Relaxed structures from a DFT study of these cases:
- the reaction Ga* + PMe3(g) → Ga(PMe3)* at the added Ga atom (originally bonded to 6 F) on GaF3(01-12) with one added GaF3 unit
- the reaction Ga(PMe3)* + 3 F* → GaF3(PMe3)(g) at the added Ga atom (originally bonded to 6 F) on GaF3(01-12) with one added GaF3 unit
- the reaction Ga* + 3 F* → GaF3(g) at the added Ga atom (originally bonded to 6 F) on GaF3(01-12) with one added GaF3 unit
- the reaction Ga* + 3 F* + PMe3(g) → GaF3(PMe3)(g) at the added Ga atom (originally bonded to 6 F) on GaF3(01-12) with one added GaF3 unit
- the etch reaction GaF3(s) + PMe3(g) → GaF3(PMe3)(g) of bulk GaF3 (R-3c)
- the added Ga atom (originally bonded to 6 F) carrying 1 PMe3 on GaF3(01-12) with one added GaF3 unit

They can include metastable forms and reference structures, such as a clean host or a free molecule. Learned potentials proposed many of the starting structures, and made any amorphous part.

A slab (C3F147Ga49H9P), relaxed in r2SCAN+rVV10 with the first 56 atoms held:
209
Lattice="14.2072 0 0 0.9766 14.1736 0 0 0 32.5" pbc="T T F"
F 6.819 0.623 6
F 13.922 0.623 6
F 3.511 4.167 6.001
F 10.614 4.166 6
F 7.306 7.71 6
F 14.411 7.71 6.001
F 3.999 11.253 6.001
F 11.103 11.253 6
F 2.131 0.551 7.268
F 9.235 0.551 7.268
F 4.355 1.89 7.332
F 11.459 1.89 7.331
F 5.927 4.095 7.269
F 13.031 4.095 7.268
F 1.047 5.433 7.332
F 8.151 5.433 7.331
F 2.62 7.638 7.269
F 9.723 7.638 7.268
F 4.843 8.977 7.332
F 11.947 8.977 7.331
F 6.415 11.182 7.269
F 13.519 11.181 7.269
F 1.536 12.52 7.332
F 8.639 12.52 7.331
Ga 0.254 0.226 7.605
Ga 7.357 0.226 7.605
Ga 4.05 3.77 7.606
Ga 11.153 3.77 7.605
Ga 0.742 7.313 7.606
Ga 7.846 7.313 7.605
Ga 4.538 10.857 7.606
Ga 11.642 10.857 7.605
Ga 3.792 0.278 8.02
Ga 10.896 0.278 8.02
Ga 0.484 3.821 8.02
Ga 7.588 3.821 8.02
Ga 4.28 7.365 8.02
Ga 11.384 7.365 8.02
Ga 0.973 10.908 8.02
Ga 8.076 10.908 8.02
F 7.137 2.047 8.249
F 14.241 2.047 8.249
F 2.252 3.317 8.225
F 9.355 3.317 8.225
F 3.829 5.591 8.25
F 10.933 5.591 8.249
F 6.048 6.86 8.226
F 13.151 6.86 8.225
F 7.626 9.134 8.249
F 14.729 9.134 8.25
F 2.74 10.403 8.226
F 9.844 10.403 8.225
F 4.318 12.678 8.249
F 11.421 12.678 8.249
F 6.536 13.947 8.225
F 13.639 13.947 8.225
F 11.673 3.431 9.459
F 4.574 3.452 9.469
F 1.236 7.011 9.5
F 8.35 6.988 9.463
F 5.076 10.529 9.459
F 12.131 10.562 9.504
F 1.761 14.081 9.459
F 8.853 14.077 9.469
F 3.424 0.883 9.71
F 10.523 0.853 9.719
F 7.214 4.419 9.711
F 14.329 4.423 9.713
F 3.933 7.962 9.717
F 10.992 7.995 9.683
F 7.722 11.511 9.715
F 14.796 11.529 9.693
F 11.898 5.767 10.821
F 2.965 11.526 10.81
F 5.772 0.889 10.868
F 12.871 0.881 10.853
F 1.022 2.247 10.868
F 8.117 2.238 10.876
F 2.473 4.43 10.867
F 9.564 4.42 10.863
F 4.845 5.785 10.897
F 6.26 7.99 10.904
F 13.369 7.961 10.95
F 1.521 9.32 10.86
F 8.593 9.328 10.879
F 10.063 11.528 10.934
F 5.304 12.878 10.869
F 12.401 12.852 10.938
Ga 0.469 0.472 11.207
Ga 7.576 0.462 11.224
Ga 4.273 4.014 11.223
Ga 11.372 3.994 11.211
Ga 8.052 7.549 11.219
Ga 4.755 11.099 11.203
Ga 0.983 7.556 11.296
Ga 11.863 11.079 11.314
Ga 11.593 7.545 11.405
Ga 1.215 11.101 11.43
Ga 4.028 0.475 11.48
Ga 11.133 0.456 11.493
Ga 0.728 4.018 11.486
Ga 7.821 4.012 11.477
Ga 4.52 7.559 11.5
Ga 8.314 11.104 11.49
F 2.219 0.063 11.829
F 9.317 0.054 11.846
F 3.74 2.303 11.847
F 10.839 2.287 11.834
F 6.017 3.585 11.835
F 13.122 3.59 11.817
F 7.512 5.838 11.842
F 2.747 7.086 11.819
F 9.782 7.11 11.776
F 11.288 9.349 11.825
F 4.223 9.394 11.846
F 13.638 10.632 11.803
F 6.501 10.684 11.826
F 0.921 12.935 11.812
F 8.006 12.933 11.849
F 0.428 5.832 11.869
F 0.095 1.135 12.97
F 7.208 1.102 12.998
F 3.911 4.645 13.002
F 11.002 4.595 12.992
F 7.77 8.177 13.022
F 4.404 11.744 12.973
F 0.809 8.157 13.075
F 1.842 10.811 13.146
F 11.571 11.605 13.119
F 4.567 0.129 13.24
F 11.674 0.126 13.244
F 1.281 3.673 13.242
F 8.36 3.662 13.234
F 11.905 7.077 13.155
F 8.841 10.746 13.244
F 5.025 7.251 13.283
F 12.372 9.379 14.336
F 13.893 11.736 14.295
F 13.382 4.48 14.437
F 8.667 5.973 14.437
F 2.086 13.128 14.383
F 9.586 1.011 14.499
F 2.497 1.06 14.453
F 4.873 2.437 14.491
F 11.956 2.384 14.494
F 6.278 4.562 14.468
F 6.766 11.654 14.452
F 9.137 13.062 14.49
Ga 0.687 0.739 14.649
F 1.673 5.954 14.556
F 5.338 9.523 14.568
Ga 7.785 0.686 14.682
Ga 4.471 4.233 14.69
Ga 11.585 4.178 14.676
Ga 8.259 7.751 14.727
F 2.973 8.159 14.681
Ga 4.967 11.333 14.659
F 13.666 7.037 14.85
Ga 1.175 7.744 14.923
F 10.087 8.05 14.924
Ga 12.182 11.198 14.891
Ga 1.44 11.398 14.933
Ga 11.927 7.64 14.96
Ga 11.393 0.611 15.112
Ga 4.287 0.678 15.093
Ga 0.994 4.242 15.099
Ga 8.084 4.207 15.082
Ga 8.589 11.294 15.094
Ga 4.771 7.749 15.16
F 0.846 9.614 15.216
F 3.291 10.908 15.32
F 6.139 0.241 15.384
F 13.28 0.229 15.372
F 7.619 2.366 15.444
F 2.846 3.762 15.411
F 9.932 3.758 15.37
F 6.626 7.281 15.403
F 8.059 9.447 15.421
F 10.407 10.817 15.385
F 4.803 12.998 15.446
F 11.912 12.974 15.442
F 0.54 2.381 15.454
F 4.336 5.895 15.484
F 11.426 5.851 15.476
F 12.909 10.645 16.569
F 1.171 11.961 16.588
F 3.934 1.218 16.713
F 11.088 1.196 16.729
F 0.567 4.763 16.709
F 7.767 4.812 16.686
F 12.294 8.155 16.68
F 8.195 11.835 16.705
F 0.809 7.817 16.798
F 4.553 8.25 16.828
Ga 13.722 9.18 17.541
H 2.959 11.296 17.783
H 3.328 9.553 17.861
C 2.919 10.407 18.403
P 1.222 10.088 18.9
H 14.707 12.365 18.91
F 12.784 8.93 19.028
H 3.501 10.561 19.314
C 14.769 11.582 19.664
H 1.772 7.924 19.781
H 13.773 11.369 20.052
C 1.368 8.844 20.206
H 1.215 11.902 20.477
H 14.596 8.643 20.633
H 2.052 9.207 20.975

A slab (C3F147Ga49H9P), relaxed in r2SCAN+rVV10 with the first 56 atoms held:
209
Lattice="14.2072 0 0 0.9766 14.1736 0 0 0 32.5" pbc="T T F"
F 6.819 0.623 6
F 13.922 0.623 6
F 3.511 4.167 6.001
F 10.614 4.166 6
F 7.306 7.71 6
F 14.411 7.71 6.001
F 3.999 11.253 6.001
F 11.103 11.253 6
F 2.131 0.551 7.268
F 9.235 0.551 7.268
F 4.355 1.89 7.332
F 11.459 1.89 7.331
F 5.927 4.095 7.269
F 13.031 4.095 7.268
F 1.047 5.433 7.332
F 8.151 5.433 7.331
F 2.62 7.638 7.269
F 9.723 7.638 7.268
F 4.843 8.977 7.332
F 11.947 8.977 7.331
F 6.415 11.182 7.269
F 13.519 11.181 7.269
F 1.536 12.52 7.332
F 8.639 12.52 7.331
Ga 0.254 0.226 7.605
Ga 7.357 0.226 7.605
Ga 4.05 3.77 7.606
Ga 11.153 3.77 7.605
Ga 0.742 7.313 7.606
Ga 7.846 7.313 7.605
Ga 4.538 10.857 7.606
Ga 11.642 10.857 7.605
Ga 3.792 0.278 8.02
Ga 10.896 0.278 8.02
Ga 0.484 3.821 8.02
Ga 7.588 3.821 8.02
Ga 4.28 7.365 8.02
Ga 11.384 7.365 8.02
Ga 0.973 10.908 8.02
Ga 8.076 10.908 8.02
F 7.137 2.047 8.249
F 14.241 2.047 8.249
F 2.252 3.317 8.225
F 9.355 3.317 8.225
F 3.829 5.591 8.25
F 10.933 5.591 8.249
F 6.048 6.86 8.226
F 13.151 6.86 8.225
F 7.626 9.134 8.249
F 14.729 9.134 8.25
F 2.74 10.403 8.226
F 9.844 10.403 8.225
F 4.318 12.678 8.249
F 11.421 12.678 8.249
F 6.536 13.947 8.225
F 13.639 13.947 8.225
F 4.572 3.442 9.464
F 11.67 3.439 9.46
F 1.235 7.013 9.497
F 8.372 6.991 9.461
F 5.076 10.536 9.457
F 12.142 10.561 9.499
F 1.755 14.065 9.461
F 8.853 14.082 9.468
F 3.413 0.879 9.71
F 10.52 0.866 9.714
F 7.209 4.422 9.709
F 14.315 4.407 9.711
F 3.921 7.973 9.707
F 11.023 7.971 9.709
F 7.72 11.518 9.712
F 14.788 11.527 9.695
F 6.267 7.984 10.846
F 2.959 11.519 10.811
F 5.764 0.891 10.858
F 12.872 0.873 10.857
F 1.008 2.223 10.869
F 8.11 2.248 10.88
F 2.459 4.412 10.858
F 9.557 4.429 10.855
F 4.829 5.78 10.862
F 11.908 5.78 10.856
F 13.376 7.978 10.932
F 1.514 9.312 10.886
F 8.608 9.341 10.869
F 10.066 11.538 10.925
F 5.299 12.879 10.874
F 12.403 12.868 10.923
Ga 0.466 0.454 11.209
Ga 7.569 0.472 11.22
Ga 4.264 4.016 11.213
Ga 11.364 4.01 11.208
Ga 8.065 7.562 11.21
Ga 4.756 11.098 11.204
Ga 0.97 7.54 11.302
Ga 11.866 11.091 11.292
Ga 1.213 11.091 11.421
Ga 4.023 0.478 11.476
Ga 11.124 0.472 11.484
Ga 0.714 3.999 11.479
Ga 7.815 4.025 11.479
Ga 4.528 7.558 11.475
Ga 11.619 7.554 11.473
Ga 8.315 11.112 11.484
F 2.216 0.05 11.831
F 9.312 0.062 11.841
F 3.735 2.303 11.842
F 10.825 2.302 11.829
F 6.009 3.6 11.834
F 13.105 3.577 11.817
F 0.409 5.812 11.838
F 7.525 5.853 11.836
F 2.74 7.091 11.799
F 9.803 7.137 11.817
F 4.229 9.394 11.829
F 11.307 9.374 11.844
F 6.5 10.696 11.827
F 13.638 10.662 11.83
F 0.936 12.915 11.841
F 8.006 12.942 11.844
F 0.084 1.062 12.993
F 7.183 1.115 12.989
F 10.978 4.641 12.976
F 3.891 4.651 12.985
F 7.709 8.208 12.98
F 4.372 11.754 12.975
F 0.711 8.113 13.094
F 11.585 11.679 13.088
F 4.554 0.143 13.241
F 11.675 0.173 13.239
F 1.244 3.584 13.22
F 8.335 3.684 13.242
F 5.108 7.217 13.212
F 12.102 7.161 13.221
F 1.839 10.786 13.154
F 8.836 10.773 13.241
F 1.563 5.885 14.31
F 3.047 8.203 14.309
F 2.453 1.012 14.44
F 9.558 1.07 14.443
F 13.365 4.565 14.404
F 12.418 9.49 14.388
F 5.369 9.566 14.444
F 6.769 11.704 14.435
F 13.937 11.739 14.442
F 4.821 2.46 14.505
F 11.957 2.453 14.486
F 6.251 4.573 14.492
F 8.626 5.99 14.473
F 10.058 8.099 14.533
F 9.123 13.099 14.507
Ga 4.977 11.345 14.649
Ga 0.65 0.737 14.689
Ga 7.761 0.719 14.676
Ga 4.442 4.273 14.682
Ga 11.567 4.254 14.661
Ga 8.244 7.792 14.676
F 2.031 13.076 14.666
Ga 12.123 11.279 14.849
Ga 1.295 7.685 14.869
Ga 1.486 11.274 14.938
Ga 4.261 0.692 15.09
Ga 11.352 0.698 15.085
Ga 8.065 4.233 15.098
Ga 0.965 4.255 15.051
Ga 4.735 7.805 15.064
Ga 11.895 7.762 15.057
Ga 8.562 11.319 15.095
F 13.695 7.293 15.289
F 0.916 9.552 15.342
F 6.112 0.277 15.386
F 13.229 0.266 15.408
F 2.816 3.806 15.405
F 9.92 3.794 15.361
F 4.29 5.959 15.424
F 6.598 7.343 15.362
F 8.076 9.467 15.432
F 3.304 10.899 15.369
F 10.377 10.87 15.367
F 4.794 12.999 15.436
F 11.872 13.054 15.386
F 0.518 2.394 15.455
F 7.602 2.386 15.451
F 11.41 5.905 15.456
F 1.856 7.402 16.526
F 12.717 10.874 16.641
F 3.859 1.201 16.709
F 11.021 1.263 16.703
F 0.534 4.759 16.673
F 7.743 4.79 16.719
F 11.615 8.281 16.722
F 4.509 8.442 16.683
F 8.163 11.856 16.708
F 1.155 11.636 16.78
H 14.441 6.792 17.72
Ga 14.095 10.746 17.832
H 2.703 8.51 18.157
H 12.871 7.404 18.306
C 13.92 7.246 18.56
P 14.672 8.812 18.995
C 2.255 8.701 19.132
F 13.78 11.937 19.067
H 14.006 6.598 19.436
H 2.641 9.629 19.556
H 2.492 7.872 19.803
H 12.948 9.303 20.598
C 14.037 9.252 20.631
H 14.42 10.223 20.94
H 14.34 8.481 21.342

A slab (C3F147Ga49H9P), relaxed in r2SCAN+rVV10 with the first 56 atoms held:
209
Lattice="14.2072 0 0 0.9766 14.1736 0 0 0 32.5" pbc="T T F"
F 6.819 0.623 6
F 13.922 0.623 6
F 3.511 4.167 6.001
F 10.614 4.166 6
F 7.306 7.71 6
F 14.411 7.71 6.001
F 3.999 11.253 6.001
F 11.103 11.253 6
F 2.131 0.551 7.268
F 9.235 0.551 7.268
F 4.355 1.89 7.332
F 11.459 1.89 7.331
F 5.927 4.095 7.269
F 13.031 4.095 7.268
F 1.047 5.433 7.332
F 8.151 5.433 7.331
F 2.62 7.638 7.269
F 9.723 7.638 7.268
F 4.843 8.977 7.332
F 11.947 8.977 7.331
F 6.415 11.182 7.269
F 13.519 11.181 7.269
F 1.536 12.52 7.332
F 8.639 12.52 7.331
Ga 0.254 0.226 7.605
Ga 7.357 0.226 7.605
Ga 4.05 3.77 7.606
Ga 11.153 3.77 7.605
Ga 0.742 7.313 7.606
Ga 7.846 7.313 7.605
Ga 4.538 10.857 7.606
Ga 11.642 10.857 7.605
Ga 3.792 0.278 8.02
Ga 10.896 0.278 8.02
Ga 0.484 3.821 8.02
Ga 7.588 3.821 8.02
Ga 4.28 7.365 8.02
Ga 11.384 7.365 8.02
Ga 0.973 10.908 8.02
Ga 8.076 10.908 8.02
F 7.137 2.047 8.249
F 14.241 2.047 8.249
F 2.252 3.317 8.225
F 9.355 3.317 8.225
F 3.829 5.591 8.25
F 10.933 5.591 8.249
F 6.048 6.86 8.226
F 13.151 6.86 8.225
F 7.626 9.134 8.249
F 14.729 9.134 8.25
F 2.74 10.403 8.226
F 9.844 10.403 8.225
F 4.318 12.678 8.249
F 11.421 12.678 8.249
F 6.536 13.947 8.225
F 13.639 13.947 8.225
F 11.673 3.432 9.459
F 4.574 3.451 9.469
F 1.236 7.011 9.5
F 8.351 6.988 9.463
F 5.076 10.529 9.458
F 12.131 10.561 9.504
F 1.762 14.081 9.458
F 8.853 14.077 9.469
F 3.425 0.883 9.711
F 10.522 0.854 9.719
F 7.214 4.419 9.711
F 14.329 4.423 9.713
F 3.932 7.962 9.717
F 10.992 7.994 9.683
F 7.722 11.511 9.715
F 14.795 11.53 9.693
F 11.898 5.767 10.822
F 2.965 11.526 10.809
F 5.772 0.889 10.869
F 12.871 0.881 10.852
F 1.022 2.247 10.868
F 8.117 2.238 10.877
F 2.473 4.43 10.868
F 9.564 4.42 10.864
F 4.844 5.784 10.896
F 6.26 7.989 10.903
F 1.521 9.32 10.86
F 8.594 9.327 10.879
F 10.063 11.528 10.933
F 5.304 12.878 10.868
F 12.401 12.853 10.937
F 13.37 7.962 10.95
Ga 0.469 0.472 11.206
Ga 7.576 0.461 11.224
Ga 4.273 4.013 11.223
Ga 11.372 3.994 11.212
Ga 8.053 7.549 11.219
Ga 4.755 11.098 11.202
Ga 0.983 7.556 11.296
Ga 11.863 11.08 11.314
Ga 11.593 7.546 11.407
Ga 1.214 11.101 11.429
Ga 4.029 0.474 11.48
Ga 11.133 0.457 11.492
Ga 0.728 4.018 11.486
Ga 7.822 4.012 11.477
Ga 4.519 7.559 11.498
Ga 8.314 11.103 11.49
F 2.219 0.063 11.828
F 9.317 0.054 11.846
F 3.741 2.303 11.848
F 10.839 2.288 11.834
F 6.018 3.585 11.835
F 13.122 3.591 11.818
F 7.512 5.838 11.843
F 2.746 7.086 11.819
F 9.782 7.11 11.776
F 4.222 9.393 11.845
F 11.288 9.35 11.825
F 13.637 10.632 11.802
F 6.501 10.683 11.825
F 0.921 12.935 11.812
F 8.007 12.932 11.85
F 0.428 5.832 11.87
F 0.095 1.135 12.968
F 7.208 1.102 12.998
F 3.912 4.643 13.004
F 11.003 4.597 12.992
F 7.77 8.177 13.022
F 4.403 11.744 12.971
F 0.809 8.157 13.075
F 1.842 10.809 13.144
F 11.57 11.606 13.118
F 4.568 0.13 13.241
F 11.674 0.127 13.243
F 1.281 3.674 13.242
F 8.361 3.662 13.234
F 11.906 7.08 13.157
F 8.842 10.746 13.244
F 5.024 7.247 13.282
F 12.372 9.381 14.335
F 13.893 11.737 14.29
F 13.384 4.482 14.442
F 8.669 5.973 14.436
F 2.088 13.128 14.377
F 9.585 1.012 14.498
F 2.498 1.061 14.45
F 4.873 2.435 14.504
F 11.957 2.386 14.489
F 6.279 4.561 14.467
F 6.766 11.653 14.452
F 9.136 13.062 14.493
Ga 0.688 0.738 14.647
F 1.673 5.954 14.56
F 5.339 9.521 14.557
Ga 7.784 0.686 14.683
Ga 4.473 4.233 14.692
Ga 11.586 4.18 14.676
Ga 8.259 7.751 14.727
F 2.973 8.159 14.679
Ga 4.967 11.329 14.656
F 13.667 7.038 14.853
Ga 1.175 7.745 14.923
F 10.087 8.052 14.926
Ga 12.182 11.2 14.889
Ga 1.441 11.399 14.929
Ga 11.928 7.643 14.963
Ga 11.394 0.612 15.108
Ga 4.285 0.674 15.096
Ga 0.995 4.24 15.1
Ga 8.085 4.208 15.081
Ga 8.588 11.293 15.095
Ga 4.772 7.749 15.157
F 0.845 9.616 15.216
F 3.29 10.905 15.318
F 6.138 0.242 15.386
F 13.281 0.228 15.368
F 7.619 2.367 15.444
F 2.847 3.761 15.412
F 9.933 3.759 15.371
F 6.626 7.279 15.401
F 8.059 9.446 15.421
F 10.407 10.819 15.388
F 4.801 12.993 15.441
F 11.912 12.977 15.44
F 0.54 2.378 15.453
F 4.337 5.895 15.485
F 11.427 5.853 15.476
F 12.91 10.653 16.567
F 1.169 11.969 16.581
F 3.92 1.192 16.721
F 11.09 1.204 16.723
F 0.573 4.753 16.714
F 7.77 4.811 16.686
F 12.299 8.163 16.681
F 8.191 11.83 16.707
F 0.81 7.822 16.8
F 4.557 8.263 16.821
Ga 13.732 9.192 17.538
H 3.339 9.619 17.836
H 2.958 11.362 17.798
C 2.925 10.458 18.397
P 1.23 10.114 18.891
H 14.649 12.37 18.901
F 12.797 8.942 19.026
H 3.511 10.593 19.309
C 14.757 11.597 19.66
H 1.8 7.951 19.762
H 13.781 11.359 20.082
C 1.382 8.863 20.191
H 1.218 11.945 20.45
H 14.606 8.644 20.603
H 2.051 9.228 20.972

A slab (C3F147Ga49H9P), relaxed in r2SCAN+rVV10 with the first 56 atoms held:
209
Lattice="14.2072 0 0 0.9766 14.1736 0 0 0 32.5" pbc="T T F"
F 6.819 0.623 6
F 13.922 0.623 6
F 3.511 4.167 6.001
F 10.614 4.166 6
F 7.306 7.71 6
F 14.411 7.71 6.001
F 3.999 11.253 6.001
F 11.103 11.253 6
F 2.131 0.551 7.268
F 9.235 0.551 7.268
F 4.355 1.89 7.332
F 11.459 1.89 7.331
F 5.927 4.095 7.269
F 13.031 4.095 7.268
F 1.047 5.433 7.332
F 8.151 5.433 7.331
F 2.62 7.638 7.269
F 9.723 7.638 7.268
F 4.843 8.977 7.332
F 11.947 8.977 7.331
F 6.415 11.182 7.269
F 13.519 11.181 7.269
F 1.536 12.52 7.332
F 8.639 12.52 7.331
Ga 0.254 0.226 7.605
Ga 7.357 0.226 7.605
Ga 4.05 3.77 7.606
Ga 11.153 3.77 7.605
Ga 0.742 7.313 7.606
Ga 7.846 7.313 7.605
Ga 4.538 10.857 7.606
Ga 11.642 10.857 7.605
Ga 3.792 0.278 8.02
Ga 10.896 0.278 8.02
Ga 0.484 3.821 8.02
Ga 7.588 3.821 8.02
Ga 4.28 7.365 8.02
Ga 11.384 7.365 8.02
Ga 0.973 10.908 8.02
Ga 8.076 10.908 8.02
F 7.137 2.047 8.249
F 14.241 2.047 8.249
F 2.252 3.317 8.225
F 9.355 3.317 8.225
F 3.829 5.591 8.25
F 10.933 5.591 8.249
F 6.048 6.86 8.226
F 13.151 6.86 8.225
F 7.626 9.134 8.249
F 14.729 9.134 8.25
F 2.74 10.403 8.226
F 9.844 10.403 8.225
F 4.318 12.678 8.249
F 11.421 12.678 8.249
F 6.536 13.947 8.225
F 13.639 13.947 8.225
F 4.572 3.442 9.464
F 11.67 3.439 9.46
F 1.235 7.012 9.497
F 8.373 6.991 9.461
F 5.076 10.536 9.457
F 12.142 10.561 9.499
F 1.755 14.065 9.461
F 8.854 14.082 9.468
F 3.413 0.879 9.71
F 10.52 0.866 9.714
F 7.209 4.422 9.709
F 14.315 4.407 9.71
F 3.921 7.973 9.707
F 11.025 7.969 9.709
F 7.72 11.518 9.712
F 14.788 11.526 9.695
F 6.267 7.984 10.846
F 2.959 11.519 10.812
F 5.764 0.891 10.859
F 12.872 0.873 10.858
F 1.008 2.223 10.869
F 8.111 2.248 10.88
F 2.458 4.412 10.858
F 9.557 4.429 10.855
F 4.829 5.78 10.861
F 11.908 5.78 10.858
F 13.376 7.978 10.934
F 1.514 9.312 10.886
F 8.608 9.341 10.868
F 10.066 11.538 10.923
F 5.299 12.879 10.874
F 12.403 12.868 10.924
Ga 0.466 0.454 11.209
Ga 7.569 0.472 11.219
Ga 4.264 4.016 11.213
Ga 11.364 4.01 11.209
Ga 8.065 7.563 11.21
Ga 4.756 11.098 11.204
Ga 0.971 7.539 11.301
Ga 11.866 11.091 11.292
Ga 1.214 11.091 11.422
Ga 4.023 0.478 11.476
Ga 11.124 0.473 11.485
Ga 0.714 3.999 11.479
Ga 7.815 4.025 11.478
Ga 4.529 7.557 11.475
Ga 11.619 7.554 11.475
Ga 8.315 11.112 11.484
F 2.216 0.05 11.831
F 9.312 0.063 11.842
F 3.735 2.303 11.842
F 10.825 2.303 11.83
F 6.009 3.6 11.834
F 13.105 3.576 11.816
F 0.409 5.812 11.837
F 7.526 5.853 11.836
F 2.74 7.09 11.799
F 9.803 7.138 11.819
F 4.229 9.394 11.828
F 11.307 9.374 11.844
F 6.5 10.696 11.826
F 13.638 10.662 11.83
F 0.936 12.915 11.841
F 8.006 12.943 11.844
F 0.083 1.061 12.994
F 7.182 1.115 12.989
F 10.978 4.64 12.977
F 3.891 4.651 12.984
F 7.711 8.209 12.98
F 4.371 11.754 12.975
F 0.714 8.115 13.094
F 11.584 11.678 13.087
F 4.553 0.144 13.243
F 11.674 0.175 13.24
F 1.245 3.583 13.219
F 8.336 3.682 13.242
F 5.11 7.216 13.211
F 12.099 7.161 13.223
F 1.839 10.786 13.155
F 8.837 10.773 13.239
F 1.567 5.884 14.305
F 3.051 8.204 14.309
F 2.452 1.011 14.441
F 9.557 1.072 14.445
F 13.365 4.565 14.397
F 12.418 9.488 14.389
F 5.37 9.567 14.443
F 6.769 11.706 14.43
F 13.936 11.737 14.443
F 4.819 2.46 14.507
F 11.955 2.453 14.496
F 6.25 4.573 14.487
F 8.628 5.99 14.468
F 10.06 8.098 14.546
F 9.123 13.1 14.507
Ga 4.977 11.345 14.648
Ga 0.649 0.738 14.69
Ga 7.76 0.72 14.676
Ga 4.441 4.273 14.682
Ga 11.567 4.255 14.663
Ga 8.246 7.792 14.675
F 2.029 13.076 14.668
Ga 12.121 11.277 14.848
Ga 1.299 7.683 14.867
Ga 1.484 11.273 14.94
Ga 0.964 4.256 15.048
Ga 4.261 0.692 15.091
Ga 11.35 0.697 15.088
Ga 8.064 4.235 15.096
Ga 4.738 7.803 15.063
Ga 11.9 7.761 15.063
Ga 8.56 11.319 15.093
F 13.7 7.29 15.286
F 0.92 9.55 15.345
F 6.112 0.278 15.387
F 13.228 0.267 15.41
F 2.815 3.807 15.405
F 9.918 3.798 15.364
F 4.292 5.959 15.426
F 6.601 7.34 15.359
F 8.073 9.468 15.429
F 3.304 10.9 15.371
F 10.375 10.871 15.366
F 4.795 12.998 15.438
F 11.871 13.053 15.384
F 0.518 2.396 15.454
F 7.601 2.388 15.453
F 11.415 5.904 15.462
F 1.862 7.396 16.522
F 12.713 10.874 16.64
F 3.859 1.199 16.711
F 11.015 1.254 16.708
F 0.527 4.762 16.667
F 7.734 4.801 16.713
F 11.631 8.282 16.728
F 4.52 8.441 16.683
F 8.157 11.854 16.706
F 1.151 11.639 16.781
H 14.405 6.842 17.694
Ga 14.085 10.763 17.839
H 2.708 8.548 18.114
H 12.871 7.413 18.405
C 13.937 7.268 18.579
P 14.692 8.837 18.999
C 2.277 8.735 19.098
F 13.76 11.962 19.061
H 14.1 6.6 19.428
H 2.667 9.664 19.516
H 2.535 7.905 19.76
H 13.004 9.323 20.644
C 14.093 9.274 20.649
H 14.482 10.246 20.948
H 14.416 8.506 21.353
